Compound & Symmetry & System & Functional & Remark & Result \\
\hline
Heusler TiCo$_{2}$Sn & - & (1 1 0) surface plane, t$_{film}$ = 4.2 Å & GGA-PBEsol & - & electronic density of states near the Fermi level (within about 0.2 eV) 1.046 states/eV per atom; largest on-site spin moment 0.000 μ_B \\
GeSiC$_{2}$ & Ama2, No. 40 & - & r²SCAN & - & electronic density of states near the Fermi level (within about 0.2 eV) 0.258 states/eV per atom \\
CrB-type VB & Cmcm & (100) surface, 7.5 Å film & r²SCAN & - & electronic density of states near the Fermi level (within about 0.2 eV) 0.676 states/eV per atom \\
Zr6NbRh5 & Immm & (001) surface, 13.7 Å film & r2SCAN+SOC & - & electronic density of states near the Fermi level (within about 0.2 eV) 0.710 states/eV per atom \\
LaIr2Al2 & P4/nmm & (100) surface, 10.7 Å film & r²SCAN & doubtful & electronic density of states near the Fermi level (within about 0.2 eV) 0.576 states/eV per atom \\
Zr$_{4}$Sn$_{2}$CN & P$\bar{3}$m1, No. 164 & (11$\bar{2}$0) surface plane, t$_{film}$ = 5.0 Å & GGA-PBEsol & - & electronic density of states near the Fermi level (within about 0.2 eV) 0.706 states/eV per atom \\
Ta4GaAlC2 & P-6m2 & (11-20) surface, 4.6 Å film & r2SCAN+D3(BJ)-ATM & - & electronic density of states near the Fermi level (within about 0.2 eV) 0.319 states/eV per atom \\
TaPtCuZn & F$\bar{4}$3m, No. 216 & (1 1 0) surface plane, t$_{film}$ = 13.0 Å & r²SCAN & - & electronic density of states near the Fermi level (within about 0.2 eV) 0.559 states/eV per atom \\
Co2Ge & - & (100) film, about 7 Å thick & HSE & - & electronic density of states near the Fermi level (within about 0.2 eV) 0.180 states/eV per atom; DOS spin polarization near E$_{F}$ 57.76 %; largest on-site spin moment 1.970 μ_B \\
SrMg2Ag4 & - & (100) film, about 11 Å thick (on the ordered crystal's own axes) & r²SCAN & doubtful & electronic density of states near the Fermi level (within about 0.2 eV) 0.426 states/eV per atom \\
HfPtSi & P2$_{1}$/m, No. 11 & (0 1 0) surface plane, t$_{film}$ = 7.8 Å & r2SCAN+SOC & - & electronic density of states near the Fermi level (within about 0.2 eV) 0.547 states/eV per atom \\
Ta8Sn & I4/mmm & (100) surface, 14.7 Å film & GGA-PBEsol & - & electronic density of states near the Fermi level (within about 0.2 eV) 1.067 states/eV per atom \\
Hf2NbVN4 & Cm & (010) surface, 4.7 Å film & r2SCAN+rVV10 & - & electronic density of states near the Fermi level (within about 0.2 eV) 0.505 states/eV per atom \\
Y$_{3}$PtAl$_{3}$Si$_{2}$ & P$\bar{6}$2m, No. 189 & (10$\bar{1}$0) surface plane, t$_{film}$ = 17.8 Å & HSE & - & electronic density of states near the Fermi level (within about 0.2 eV) 0.247 states/eV per atom \\
Ti$_{5}$Co & P6$_{3}$/mmc, No. 194 & (10$\bar{1}$0) surface plane, t$_{film}$ = 4.7 Å & GGA-PBEsol & - & electronic density of states near the Fermi level (within about 0.2 eV) 1.714 states/eV per atom \\
BaIr2B2 & I4/mmm & - & GGA-PBEsol & - & electronic density of states near the Fermi level (within about 0.2 eV) 0.251 states/eV per atom \\
CaAuAgIn & F$\bar{4}$3m, No. 216 & (1 1 0) surface plane, t$_{film}$ = 4.9 Å & optB88-vdW & - & electronic density of states near the Fermi level (within about 0.2 eV) 0.581 states/eV per atom \\
W$_{3}$MoCr$_{2}$ & P4/mmm, No. 123 & (1 1 0) surface plane, t$_{film}$ = 4.3 Å & r2SCAN+rVV10 & - & electronic density of states near the Fermi level (within about 0.2 eV) 1.149 states/eV per atom \\
HfZr$_{2}$C$_{3}$ & I4/mmm, No. 139 & (1 1 0) surface plane, t$_{film}$ = 9.3 Å & HSE & - & electronic density of states near the Fermi level (within about 0.2 eV) 0.111 states/eV per atom \\
ScAg8 & I4/mmm & - & LDA (VWN) & - & electronic density of states near the Fermi level (within about 0.2 eV) 0.463 states/eV per atom \\
Hf2NiAg3 & P4mm & - & DFT-LDA & - & electronic density of states near the Fermi level (within about 0.2 eV) 0.483 states/eV per atom; largest on-site spin moment 0.000 μ_B \\
Nb2VMo & Fm-3m & (110) surface, 4.5 Å film & r²SCAN & - & electronic density of states near the Fermi level (within about 0.2 eV) 1.590 states/eV per atom \\
SrSc$_{2}$In$_{3}$ & P4/mmm, No. 123 & (1 0 1) surface plane, t$_{film}$ = 6.9 Å & HSE & - & electronic density of states near the Fermi level (within about 0.2 eV) 0.489 states/eV per atom \\
Y4Co4Ga & C2/m & (010) surface, 8.0 Å film & r²SCAN & - & electronic density of states near the Fermi level (within about 0.2 eV) 0.693 states/eV per atom \\
ScZrRuCo & F$\bar{4}$3m, No. 216 & - & r2SCAN+rVV10 & - & electronic density of states near the Fermi level (within about 0.2 eV) 0.427 states/eV per atom; average Fermi velocity 3.566 10⁵ m/s \\
V$_{2}$MoMn & F$\bar{4}$3m, No. 216 & (1 1 0) surface plane, t$_{film}$ = 8.3 Å & N12 & - & electronic density of states near the Fermi level (within about 0.2 eV) 1.167 states/eV per atom \\
PdCu$_{2}$ & I4/mmm, No. 139 & (0 0 1) surface plane, t$_{film}$ = 4.5 Å & vdW-DF-cx & - & electronic density of states near the Fermi level (within about 0.2 eV) 0.396 states/eV per atom \\
Ti$_{2}$GeSi$_{3}$ & Pmm2, No. 25 & (1 1 0) surface plane, t$_{film}$ = 9.0 Å & r²SCAN & doubtful & electronic density of states near the Fermi level (within about 0.2 eV) 0.582 states/eV per atom \\
Sc$_{4}$NS & C2/m, No. 12 & (0 1 0) surface plane, t$_{film}$ = 10.0 Å & GGA-PBEsol & - & electronic density of states near the Fermi level (within about 0.2 eV) 0.991 states/eV per atom \\
Nb$_{5}$Co & Cmmm, No. 65 & (0 1 0) surface plane, t$_{film}$ = 13.3 Å & r²SCAN & - & electronic density of states near the Fermi level (within about 0.2 eV) 1.027 states/eV per atom \\
SrAu$_{4}$ZnIn & I$\bar{4}$m2, No. 119 & (1 0 0) surface plane, t$_{film}$ = 10.6 Å & HISS & doubtful & electronic density of states near the Fermi level (within about 0.2 eV) 0.256 states/eV per atom \\
CuAl$_{5}$ & P4/mmm, No. 123 & (1 0 1) surface plane, t$_{film}$ = 10.9 Å & DFT-LDA & doubtful & electronic density of states near the Fermi level (within about 0.2 eV) 0.362 states/eV per atom \\